DFT results

When the (010) face of Ba3HfTa4O15 in Pc is calculated with band alignment (HSE06, as a correction to r2SCAN+rVV10) (remark: a learned potential puts a cut that couldn't be used 0.12 J/m² lower), the lowest carrier injection barrier from InP calculated with the HSE06 hybrid functional is 1.16 eV, the hole barrier height Φh from InP (HSE06, most stable facet) is 1.16 eV and the HSE06 conduction band offset relative to InP for the most stable surface is 1.26 eV.
When the (0001) surface of CaBi2Se4 in R-3m is calculated with band alignment (HSE06, as a correction to r2SCAN+rVV10), the lowest carrier injection barrier from InP calculated with the HSE06 hybrid functional is -0.55 eV, the hole barrier height Φh from InP (HSE06, most stable facet) is 0.30 eV and the HSE06 conduction band offset relative to InP for the most stable surface is -0.55 eV.
When the (010) face of CuCdAlTe3 in Cm is calculated with band alignment (HSE06, as a correction to r2SCAN+rVV10), the lowest carrier injection barrier from InP calculated with the HSE06 hybrid functional is -0.39 eV, the hole barrier height Φh from InP (HSE06, most stable facet) is -0.39 eV and the HSE06 conduction band offset relative to InP for the most stable surface is 0.48 eV.
When the (100) face of Cu2CdSiSe2S2 in C2 is calculated with band alignment (HSE06, as a correction to r2SCAN+rVV10), the lowest carrier injection barrier from InP calculated with the HSE06 hybrid functional is -0.13 eV, the hole barrier height Φh from InP (HSE06, most stable facet) is -0.13 eV and the HSE06 conduction band offset relative to InP for the most stable surface is 0.62 eV.
We ran band alignment (HSE06, as a correction to r2SCAN+rVV10) on the (01-12) face of GdBN2 in R-3c (remark: about 1.5 eV more on a face of like energy) and found that its lowest carrier injection barrier from InP calculated with the HSE06 hybrid functional is -1.67 eV and its hole barrier height Φh from InP (HSE06, most stable facet) is -1.67 eV.
We ran band alignment (HSE06, as a correction to r2SCAN+rVV10) on the (001) face of TlCdI3 in Pnma and found that its lowest carrier injection barrier from InP calculated with the HSE06 hybrid functional is 0.65 eV, its hole barrier height Φh from InP (HSE06, most stable facet) is 0.65 eV and its HSE06 conduction band offset relative to InP for the most stable surface is 0.76 eV.
We ran band alignment (HSE06, as a correction to r2SCAN+rVV10) on the (0001) face of Ba3OsN3 in P6_3/m and found that its lowest carrier injection barrier from InP calculated with the HSE06 hybrid functional is -3.00 eV, its hole barrier height Φh from InP (HSE06, most stable facet) is -3.00 eV and its HSE06 conduction band offset relative to InP for the most stable surface is 2.08 eV.